Crystal  Symmetry  Case  Theory  Result  experiment
36H-SiC  #156  -1.5% equibiaxial strain in (0001)  r2SCAN+D3(BJ)  calculated smallest direct gap 3.347 eV  unstrained SiC (3C, F-43m): smallest direct gap = 6.0 eV (298 K)
rhombohedral AgIn2F7  #166  -0.75% strain applied along the [0001] axis  hybrid DFT (HSE06)  calculated smallest direct gap 2.820 eV; energy relative to the unstrained cell 0.369 meV/atom; uniaxial stress, positive in tension -0.836 GPa  -
POBr3  Aem2  -  LDA+U  calculated smallest direct gap 2.870 eV  -
monoclinic C4H8Cl2N8Zn  #14  pressure: 6 GPa  DD-RSH-CAM  calculated smallest direct gap 7.358 eV  -